{"compound": "CdZnTe2", "space_group": "P3m1", "method": "HSE06@PBE", "calculated band gap [eV]": 1.35}
{"compound": "L12 FeNi3", "system": "+0.5% uniaxial strain along [001]", "method": "SevenNet-0 (machine-learned potential)", "energy relative to the unstrained cell [meV/atom]": 0.077, "uniaxial stress, positive in tension [GPa]": 0.459}
{"compound": "Fe3CoPt4Ni4", "space_group": "Pmm2", "method": "PBEsol", "net moment [μB/atom]": 1.27}
{"compound": "CSi3O8", "space_group": "C2/m", "method": "MACE-MPA-0 (machine-learned potential)", "remark": "without LO-TO splitting", "top optical phonon [cm-1]": 1002}
{"compound": "AlH3", "space_group": "R-3c", "system": "-1.6% biaxial strain in the (0001) plane", "method": "PBEsol", "lowest optical phonon at the zone centre (negative if imaginary) [cm⁻¹]": 282.2}
{"compound": "ZnGa2", "space_group": "P4/mmm", "method": "WC", "remark": "doubtful", "density of states within about 0.2 eV of the Fermi level [states/eV per atom]": 0.304, "mean Fermi velocity [10⁵ m/s]": 12.94}
{"compound": "Sr2CaMn4O8", "space_group": "Cmmm", "method": "PBE+U", "net moment [μB/atom]": 1.18}
{"compound": "ordered InTe0.25Se0.5S0.25", "space_group": "P3m1", "method": "PBE+D3(BJ)", "remark": "doubtful: the gap is so narrow that the bands may be inverted", "mean electron mass [m_e]": 0.06}